4H-silicon carbide, fluorine incorporated on the carbon sublattice adjacent to titanium incorporated on the silicon sublattice (FC–TiSi), 4H polytype, charge 0, spin 1/2, on the hexagonal site of Si and the quasi-cubic site of C, about Cs symmetry, nucleus: Si with 4 C at 1.88 to 1.90 Å, 5.21 Å from the atom with the most spin, mean of 2 alike; PBEsol on HSE06 geometries (remark: the isotropic part lacks core polarization); ²⁹Si isotropic hf coupling (Axx + Ayy + Azz)/3: -21.8 MHz; axial spin-dipolar term b of the ²⁹Si A-tensor (A∥ = a_iso + 2b): -1.41 MHz
diamond cubic silicon (Fd-3m), substitutional gallium dopant adjacent to the cobalt interstitial (Ga_Si–Co_i), charge 0, spin 1, about C3v symmetry, nucleus: Si with 4 Si at 2.35 to 2.36 Å, 4.52 Å from the atom with the most spin, mean of 3 alike; r2SCAN on HSE06 geometries (remark: the isotropic part lacks core polarization); ²⁹Si isotropic hf coupling (Axx + Ayy + Azz)/3: -4.37 MHz; axial spin-dipolar term b of the ²⁹Si A-tensor (A∥ = a_iso + 2b): -0.58 MHz